DFT results

Crystal & Case & Functional & Remark & Result \\
\hline
reaction Mo(CH2CHCH2)Cp(CO)2* → MoCp(CO)2* + CH2CHCH2* on Mo(110) precovered with 9.1 NH per nm² & lateral cell area: 1.75 nm² & harmonic transition-state theory on rev-vdW-DF2 & this method missed its lab check on clean surfaces' barriers; the layer has a lower arrangement that the search missed; the layer rearranges into a higher form than its reference, and a lower one may exist; the barrier may be far too high, as the top wasn't joined to the reactant; no saddle, as the path falls straight to the products; may be too fast, as any rise to the separated fragments isn't counted & log10 of the forward rate constant in s⁻¹ at 200 °C 10.3; log10 of the forward rate constant in s⁻¹ at 300 °C 10.8; log10 of the forward rate constant in s⁻¹ at 400 °C 11.1; log10 of the probability of reaction per impinging gas molecule at 300 °C, provided the layer does not block it 0.0 \\
elementary step *SiCl$_4$ → *SiCl$_3$ + *Cl on Si-terminated C54-TiSi$_2$(111) in the presence of 1.7 preadsorbed C$_6$H$_6$ per nm² & lateral cell area: 1.82 nm² & harmonic transition-state theory on r2SCAN+rVV10//rev-vdW-DF2 & the same calculation in rev-vdW-DF2 missed its lab check on clean surfaces' barriers; may be too fast, as any rise to the separated fragments isn't counted & log10 of the forward rate constant in s⁻¹ at 200 °C 5.7; log10 of the forward rate constant in s⁻¹ at 300 °C 6.9; log10 of the forward rate constant in s⁻¹ at 400 °C 7.7; log10 of the probability of reaction per impinging gas molecule at 300 °C, provided the layer does not block it -5.0 \\
elementary step Al(CH$_3$)$_2$ClI* → Al(CH$_3$)$_2$I* + Cl* on the Al/Cu-terminated θ-CuAl$_2$(101) surface & - & harmonic transition-state theory on r2SCAN+rVV10//rev-vdW-DF2 & the same calculation in rev-vdW-DF2 missed its lab check on barriers & log10 of the forward rate constant in s⁻¹ at 200 °C 10.0; log10 of the forward rate constant in s⁻¹ at 300 °C 10.4; log10 of the forward rate constant in s⁻¹ at 400 °C 10.7 \\
CH$_2$CHCH$_2$(ads) → CH$_2$CCH$_2$(ads) + H(ads) on Ni-terminated δ-Ni$_2$Si(100) (axes b < a < c), Cl-precovered at 1.9 nm⁻² & lateral cell area: 1.05 nm² & harmonic transition-state theory on r2SCAN+rVV10//rev-vdW-DF2 & the same calculation in rev-vdW-DF2 missed its lab check on clean surfaces' barriers & log10 of the forward rate constant in s⁻¹ at 200 °C 0.9; log10 of the forward rate constant in s⁻¹ at 300 °C 3.0; log10 of the forward rate constant in s⁻¹ at 400 °C 4.5 \\